Calculated properties

Within r²SCAN, monoclinic VAg2O3F [No. 14] is found to have a mean Bader effective charge QB of Ag of 0.76 e, a mean Bader effective charge QB of V of 2.29 e, a mean Bader effective charge QB of O of -1.02 e and a mean Bader effective charge QB of F of -0.76 e.

Within r²SCAN, monoclinic K2SiH2F4 [No. 12] is found to have a mean Bader effective charge QB of K of 0.90 e, a mean Bader effective charge QB of Si of 3.22 e, a mean Bader effective charge QB of H of -0.72 e and a mean Bader effective charge QB of F of -0.89 e.

trigonal LaSrNaF6 [No. 143] was studied in r²SCAN, where its mean Bader effective charge QB of Na equals 0.91 e, its mean Bader effective charge QB of Sr equals 1.72 e, its mean Bader effective charge QB of La equals 2.36 e and its mean Bader effective charge QB of F equals -0.83 e.

Within r2SCAN+U, rhombohedral Rh3FeZn2O8 [No. 166] is found to have a mean Bader effective charge QB of Zn of 1.34 e, a mean Bader effective charge QB of Fe of 1.91 e, a mean Bader effective charge QB of Rh of 1.36 e and a mean Bader effective charge QB of O of -1.08 e.

hexagonal AgCuBa2As2 [No. 187] was studied in r2SCAN+rVV10, where its mean Bader effective charge QB of Ba equals 1.32 e, its mean Bader effective charge QB of Cu equals -0.06 e, its mean Bader effective charge QB of Ag equals -0.23 e and its mean Bader effective charge QB of As equals -1.17 e.

MgPtAu2 [I-4m2] was studied in r²SCAN, where its mean Bader effective charge QB of Mg equals 1.66 e, its mean Bader effective charge QB of Pt equals -0.70 e and its mean Bader effective charge QB of Au equals -0.48 e.

Within r²SCAN, HfRh5As [P4/mmm] is found to have a mean Bader effective charge QB of Hf of 1.82 e, a mean Bader effective charge QB of Rh of -0.38 e and a mean Bader effective charge QB of As of 0.08 e.

tetragonal Sn2Ag4Sr [No. 136] was studied in r²SCAN, where its mean Bader effective charge QB of Sr equals 1.37 e, its mean Bader effective charge QB of Ag equals -0.22 e and its mean Bader effective charge QB of Sn equals -0.25 e.